| Compound | Space group | System | Theory | Remark | Result | expt. |
|---|---|---|---|---|---|---|
| CuPt-ordered InGaAs2 | - | (11-20) surface, 8.3 Å film | GGA-PBEsol | - | electron affinity (EA) 3.95 eV | - |
| SiO2 | #9 | (010) surface, 4.4 Å film | HSE06@PBE | - | electron affinity (EA) 2.40 eV | SiO2 (amorphous): electron affinity = 0.9 eV (298 K) |
| Sr2CN2Cl2 | #12 | (010) surface, 8.5 Å film | HSE06@PBE | - | electron affinity (EA) 1.35 eV | - |
| KFeSe2 | C2/c | neutral Se vacancy, 32-atom cell, from the pure elements | GGA-PBEsol | - | defect formation energy 2.10 eV | - |
| trigonal BaSi2 | - | (11-20) surface, 10.2 Å film | r²SCAN | - | vacuum work function 3.03 eV | - |
| strontium gallium tantalum oxide (Sr2GaTaO6) | #87 | (100) surface, 11.1 Å film | HSE03 | - | electron affinity (EA) 2.24 eV | - |
| WOSe | P-6m2 | - | rev-vdW-DF2 | doubtful | c44 7.44 GPa; ν (Hill average) 0.357 | - |
| GdBi2O4I | P4/mmm | La substituting for Gd, 1 in 4 | GGA-PBEsol | - | net spin magnetic moment per cell 21 μ_B; max. atomic spin moment m_s 6.777 μ_B | - |
| β-FeB | Pnma | (001) surface, 9.9 Å film | rev-vdW-DF2 | - | net magnetization 0.76 μB/atom | - |
| Ga6N3P2As | #156 | substitutional magnesium on the gallium site (Mg_Ga) (site 1 of 6), 5.56% Mg | r²SCAN | - | lattice parameter along the a axis 3.524 Å; unit-cell edge length c 17.83 Å; average distance from the dopant site to its 4 nearest neighbors 2.383 Å; atomic volume change ΔΩ/Ω_0 0.148 % | - |
| intermetallic HfSn2 | #180 | (0001) surface, 7.7 Å film | GGA-PBEsol | doubtful: it includes the strain energy of another functional's geometry | surface formation energy 1.39 J m⁻² | - |
| Cd4HgSe5 | Imm2 | - | PET-OMat-S+D3(BJ) (machine-learned potential) | - | Debye temperature derived from elastic moduli 164.8 K | - |